Crystal	Space group	Case	Method	Result
CaAg₄Zn₂	#139	-	N12	N(E) within ~0.2 eV of EF 0.360 states/eV per atom
TiAgAl	#194	-	vdW-DF3-opt1	N(E) within ~0.2 eV of EF 0.941 states/eV per atom
Mn₂AlPb	#107	fixed Mn₂AlGe cell	HSE	N(E) within ~0.2 eV of EF 0.252 states/eV per atom; Fermi-surface average of vF 3.772 10⁵ m/s
TaO	R-3m	-	r²SCAN	N(E) within ~0.2 eV of EF 0.404 states/eV per atom; Fermi-surface average of vF 8.165 10⁵ m/s
RbMoTeO6	P312	-	WC	N(E) within ~0.2 eV of EF 0.208 states/eV per atom
YScC	P2/m	-	GGA-PBEsol	N(E) within ~0.2 eV of EF 0.906 states/eV per atom; arithmetic mean of the Voigt and Reuss shear moduli 32.82 GPa; VRH Young's modulus 85.08 GPa; ν (Hill average) 0.296; polycrystalline P-wave velocity 5.271 km s⁻¹; speed of sound (shear waves, polycrystal) 2.837 km s⁻¹
Ti₂NbPd	#225	-	HISS+SOC	N(E) within ~0.2 eV of EF 0.881 states/eV per atom; Fermi-surface average of vF 3.367 10⁵ m/s
AlB₃P₂As₂	#156	-1% (0001) biaxial strain	MN15-L	N(E) within ~0.2 eV of EF 0.147 states/eV per atom